First-principles data

compound & symmetry & case & expt. & functional & result \\
\hline
ReSi2 & I4/mmm & - & ReSi2 (phase not stated): band gap = 0.13 eV (thermal gap extrapolated to 0 K, from resistivity above 500 K, intrinsic resistivity) & r²SCAN & computed band-gap energy 0.0 eV \\
PtIrGe & Pnma, orthorhombic & (201) surface & - & r²SCAN & γ_surf 1.8 J m⁻² \\
Mo³⁺-doped Cs₂NaInBr₆ at 1 GPa & - & - & - & our DFT code and PySCF (periodic CASCI) & ²E energy above the ground state 1.123 eV; Franck–Condon excitation energy of the ⁴T_2 state 2.321 eV; Stokes shift of the quartet T_2 excited state 0.483 eV; emitted photon energy 1.123 eV \\
Cu (substrate)/Co₁/Ni₃/Co₁/Rh₁/Ag₁/Zn₁ heterostructure strained by +2% & - & - & - & GGA-PBEsol & elastic energy E_el of the magnetic film plus cap 2.24 J m⁻² \\